First-principles data

We ran r2SCAN on MoFeNi2 [I4/mmm] and found that its electrons per atom (filled shells, Mo 4d) is 5.5, its band centre from the Fermi level (filled shells, Mo 4d) is -3.30 eV, its electrons per atom (filled shells, Fe 3d) is 6.6, its band centre from the Fermi level (filled shells, Fe 3d) is -3.16 eV, its electrons per atom (filled shells, Ni 3d) is 8.8 and its band centre from the Fermi level (filled shells, Ni 3d) is -2.48 eV.

When La2Co2Si2C [C2/m] is calculated with r2SCAN, the electrons per atom (filled shells, La 5d) is 2.2, the electrons per atom (filled shells, La 4f) is 0.2, the band centre from the Fermi level (filled shells, La 4f) is -1.96 eV, the electrons per atom (filled shells, Co 3d) is 7.8, the band centre from the Fermi level (filled shells, Co 3d) is -2.51 eV and the electrons per atom (filled shells, Si 3p) is 2.9.

We ran r2SCAN on DyNi2B2 [C2/c] and found that its electrons per atom (filled shells, Dy 5d) is 2.1, its band centre from the Fermi level (filled shells, Dy 5d) is -3.18 eV, its electrons per atom (filled shells, Ni 3d) is 8.7, its band centre from the Fermi level (filled shells, Ni 3d) is -2.74 eV, its electrons per atom (filled shells, B 2p) is 2.7 and its band centre from the Fermi level (filled shells, B 2p) is -4.14 eV.

When CaPd5P [P4/mmm] is calculated with r2SCAN, the electrons per atom (filled shells, Pd 4d) is 9.3, the band centre from the Fermi level (filled shells, Pd 4d) is -2.95 eV, the electrons per atom (filled shells, P 3p) is 3.5 and the band centre from the Fermi level (filled shells, P 3p) is -5.32 eV.

We ran r2SCAN+rVV10 on C8H8Cl4N4Pt [Cmce] and found that its electrons per atom (filled shells, H 1s) is 0.7, its band centre from the valence band top (filled shells, H 1s) is -5.83 eV, its electrons per atom (filled shells, Cl 3p) is 5.4 and its band centre from the valence band top (filled shells, Cl 3p) is -1.45 eV.

When Gd2Ti4O11 [C2/c] is calculated with r2SCAN, the electrons per atom (filled shells, O 2p) is 4.9 and the band centre from the valence band top (filled shells, O 2p) is -1.94 eV.

We ran r2SCAN on BaPdGe2 [R-3m] and found that its electrons per atom (filled shells, Ge 4p) is 3.0 and its band centre from the Fermi level (filled shells, Ge 4p) is -2.79 eV.

We ran r2SCAN on Pd2AuAs [Cmcm] and found that its electrons per atom (filled shells, Pd 4d) is 9.2, its band centre from the Fermi level (filled shells, Pd 4d) is -3.26 eV, its electrons per atom (filled shells, Au 5d) is 9.7, its band centre from the Fermi level (filled shells, Au 5d) is -4.25 eV, its electrons per atom (filled shells, As 4s) is 1.7 and its band centre from the Fermi level (filled shells, As 4s) is -11.80 eV.

When CoH10As4O16 [P-1] is calculated with r2SCAN+U+rVV10, the electrons per atom (filled shells, As 4p) is 1.2, the band centre from the valence band top (filled shells, As 4p) is -6.05 eV, the electrons per atom (filled shells, O 2p) is 5.0 and the band centre from the valence band top (filled shells, O 2p) is -3.83 eV.

When Au2GaBi2 [C2/m] is calculated with r2SCAN, the electrons per atom (filled shells, Au 5d) is 9.6, the band centre from the Fermi level (filled shells, Au 5d) is -4.95 eV, the electrons per atom (filled shells, Ga 4s) is 1.4, the band centre from the Fermi level (filled shells, Ga 4s) is -6.30 eV, the electrons per atom (filled shells, Ga 4p) is 2.1 and the band centre from the Fermi level (filled shells, Ga 4p) is -4.07 eV.

We ran r2SCAN+rVV10 on Ba6BiAs2P [P2_1/c] and found that its electrons per atom (filled shells, Ba 5p) is 6.0, its band centre from the valence band top (filled shells, Ba 5p) is -13.23 eV, its electrons per atom (filled shells, Bi 6s) is 1.8, its band centre from the valence band top (filled shells, Bi 6s) is -9.15 eV, its electrons per atom (filled shells, Bi 6p) is 4.9 and its band centre from the valence band top (filled shells, Bi 6p) is -0.61 eV.

We ran r2SCAN on YV6Ge6 [P6/mmm] and found that its electrons per atom (filled shells, Ge 4p) is 2.9 and its band centre from the Fermi level (filled shells, Ge 4p) is -3.00 eV.

When V6O7F5 [P1] is calculated with r2SCAN+U, the electrons per atom (filled shells, V 3d) is 3.0, the band centre from the valence band top (filled shells, V 3d) is -2.86 eV, the electrons per atom (filled shells, O 2p) is 4.9, the band centre from the valence band top (filled shells, O 2p) is -4.44 eV, the electrons per atom (filled shells, F 2p) is 5.6 and the band centre from the valence band top (filled shells, F 2p) is -6.80 eV.

When LaAg2Zn4 [I4/mmm] is calculated with r2SCAN, the electrons per atom (filled shells, La 5d) is 3.1, the band centre from the Fermi level (filled shells, La 5d) is -2.53 eV, the electrons per atom (filled shells, La 4f) is 0.2, the band centre from the Fermi level (filled shells, La 4f) is -1.51 eV, the electrons per atom (filled shells, Ag 4d) is 9.8 and the band centre from the Fermi level (filled shells, Ag 4d) is -5.11 eV.

When Ti2Ga3Al [Cmmm] is calculated with r2SCAN, the electrons per atom (filled shells, Ti 3d) is 3.1, the band centre from the Fermi level (filled shells, Ti 3d) is -1.77 eV, the electrons per atom (filled shells, Ga 4s) is 1.0, the band centre from the Fermi level (filled shells, Ga 4s) is -6.98 eV, the electrons per atom (filled shells, Ga 4p) is 2.3 and the band centre from the Fermi level (filled shells, Ga 4p) is -3.80 eV.

When NiAs-type FeN is calculated with r2SCAN, the electrons per atom (filled shells, Fe 3d) is 6.2, the band centre from the Fermi level (filled shells, Fe 3d) is -3.94 eV, the electrons per atom (filled shells, N 2p) is 4.3 and the band centre from the Fermi level (filled shells, N 2p) is -5.16 eV.

We ran r2SCAN on Cu2RhGa [F-43m] and found that its electrons per atom (filled shells, Cu 3d) is 9.7, its band centre from the Fermi level (filled shells, Cu 3d) is -3.21 eV, its electrons per atom (filled shells, Rh 4d) is 8.5, its band centre from the Fermi level (filled shells, Rh 4d) is -2.75 eV, its electrons per atom (filled shells, Ga 4s) is 1.2 and its band centre from the Fermi level (filled shells, Ga 4s) is -7.62 eV.

When Fe4Ni15Ir [P4/mmm] is calculated with r2SCAN, the electrons per atom (filled shells, Fe 3d) is 6.6, the band centre from the Fermi level (filled shells, Fe 3d) is -3.81 eV, the electrons per atom (filled shells, Ni 3d) is 8.8, the band centre from the Fermi level (filled shells, Ni 3d) is -2.50 eV, the electrons per atom (filled shells, Ir 5d) is 8.1 and the band centre from the Fermi level (filled shells, Ir 5d) is -3.57 eV.

When RbKZn2As2 [P-3m1] is calculated with r2SCAN+rVV10, the electrons per atom (filled shells, As 4s) is 1.8, the band centre from the valence band top (filled shells, As 4s) is -10.42 eV, the electrons per atom (filled shells, As 4p) is 4.7 and the band centre from the valence band top (filled shells, As 4p) is -2.05 eV.

We ran r2SCAN on SrCa3Ru2O8 [Iba2] and found that its electrons per atom (filled shells, Ru 4d) is 5.9, its band centre from the Fermi level (filled shells, Ru 4d) is -4.01 eV, its electrons per atom (filled shells, O 2p) is 5.1 and its band centre from the Fermi level (filled shells, O 2p) is -4.04 eV.

When NiMn2SnO6 [P1] is calculated with r2SCAN+U, the electrons per atom (filled shells, Ni 3d) is 8.2, the band centre from the valence band top (filled shells, Ni 3d) is -3.53 eV, the electrons per atom (filled shells, Mn 3d) is 4.9, the band centre from the valence band top (filled shells, Mn 3d) is -4.13 eV, the electrons per atom (filled shells, Sn 5s) is 0.6 and the band centre from the valence band top (filled shells, Sn 5s) is -7.71 eV.

When La4Ni2Cu [Cc] is calculated with r2SCAN, the electrons per atom (filled shells, Cu 3d) is 9.7 and the band centre from the Fermi level (filled shells, Cu 3d) is -3.14 eV.

When LaBiOTe2 [P4/nmm] is calculated with r2SCAN+rVV10, the electrons per atom (filled shells, Te 5p) is 4.4 and the band centre from the valence band top (filled shells, Te 5p) is -1.75 eV.

When Sc3Hf4ZrN8 [R-3m] is calculated with r2SCAN, the electrons per atom (filled shells, N 2p) is 4.2 and the band centre from the Fermi level (filled shells, N 2p) is -5.22 eV.

When K5PdO2I [P4/mmm] is calculated with r2SCAN+rVV10, the electrons per atom (filled shells, I 5p) is 5.6 and the band centre from the valence band top (filled shells, I 5p) is -4.55 eV.

When YCu9Sn2 [P4/mbm] is calculated with r2SCAN, the electrons per atom (filled shells, Y 4d) is 2.3, the band centre from the Fermi level (filled shells, Y 4d) is -2.72 eV, the electrons per atom (filled shells, Cu 3d) is 9.8, the band centre from the Fermi level (filled shells, Cu 3d) is -3.13 eV, the electrons per atom (filled shells, Sn 5s) is 1.4 and the band centre from the Fermi level (filled shells, Sn 5s) is -8.02 eV.

When La3IrZn [Fmmm] is calculated with r2SCAN, the electrons per atom (filled shells, La 5d) is 2.4, the band centre from the Fermi level (filled shells, La 5d) is -1.88 eV, the electrons per atom (filled shells, La 4f) is 0.2, the band centre from the Fermi level (filled shells, La 4f) is -1.68 eV, the electrons per atom (filled shells, Ir 5d) is 8.0 and the band centre from the Fermi level (filled shells, Ir 5d) is -2.80 eV.

We ran r2SCAN on Li2MnTi2S6 [C2/m] and found that its electrons per atom (filled shells, Mn 3d) is 5.3, its band centre from the valence band top (filled shells, Mn 3d) is -3.09 eV, its electrons per atom (filled shells, Ti 3d) is 2.6, its electrons per atom (filled shells, S 3p) is 4.8 and its band centre from the valence band top (filled shells, S 3p) is -3.34 eV.

We ran r2SCAN on LaTeF [P-6m2] and found that its electrons per atom (filled shells, Te 5p) is 4.5, its band centre from the valence band top (filled shells, Te 5p) is -1.62 eV, its electrons per atom (filled shells, F 2p) is 5.5 and its band centre from the valence band top (filled shells, F 2p) is -5.82 eV.

When Rb2Ga2O(BO3)2 [P2_1/c] is calculated with r2SCAN, the electrons per atom (filled shells, Rb 4p) is 6.0, the band centre from the valence band top (filled shells, Rb 4p) is -8.75 eV, the electrons per atom (filled shells, Ga 4s) is 0.5, the band centre from the valence band top (filled shells, Ga 4s) is -5.97 eV, the electrons per atom (filled shells, Ga 4p) is 0.8 and the band centre from the valence band top (filled shells, Ga 4p) is -3.57 eV.

When SrCu6Ga4 [P-6m2] is calculated with r2SCAN, the electrons per atom (filled shells, Cu 3d) is 9.7, the band centre from the Fermi level (filled shells, Cu 3d) is -3.27 eV, the electrons per atom (filled shells, Ga 4s) is 1.4, the band centre from the Fermi level (filled shells, Ga 4s) is -6.50 eV, the electrons per atom (filled shells, Ga 4p) is 2.7 and the band centre from the Fermi level (filled shells, Ga 4p) is -3.18 eV.

When BaNbO2N [P4mm] is calculated with r2SCAN, the electrons per atom (filled shells, Ba 5p) is 5.9, the band centre from the valence band top (filled shells, Ba 5p) is -10.86 eV, the electrons per atom (filled shells, Nb 4d) is 2.9, the band centre from the valence band top (filled shells, Nb 4d) is -3.20 eV, the electrons per atom (filled shells, O 2p) is 5.0 and the band centre from the valence band top (filled shells, O 2p) is -2.84 eV.